{"formula": "a single Pt adatom on Ta(100)", "xc": "transition-state theory on RPBE with r2SCAN+rVV10's prefactor", "remark": "the same calculation in r2SCAN+rVV10 missed its lab check on barriers", "rate per path of hopping in the easiest direction (25 °C) [s⁻¹]": 3.2e-08, "rate per path of hopping in the easiest direction (100 °C) [s⁻¹]": 0.00030, "rate per path of hopping in the easiest direction (250 °C) [s⁻¹]": 10, "rate per path of hopping in the easiest direction (400 °C) [s⁻¹]": 3400}
{"formula": "amorphous InGaZnO_x (In/Ga/Zn molar ratio 3/1/2)", "case": "In atom (bonded to 6 O; 3.76 Å from the defect) at an O vacancy holding two H (charge 0; as two H on metals; the missing O was bonded to 2 In, 1 Ga and 1 Zn; nearest metals In at 2.0 Å, In at 2.2 Å, Ga at 2.3 Å, Zn at 2.8 Å and Ga at 3.3 Å)", "xc": "DFT-r2SCAN", "remark": "not checked against measurements; a learned potential made the glass; includes a lasting rearrangement of the glass; with the core hole its sign may differ", "initial-state In 1s binding-energy shift (relative to its element's mean in the defect-free film) [eV]": -0.36, "initial-state In 1s binding-energy shift (relative to the same atom without the defect) [eV]": 0.08}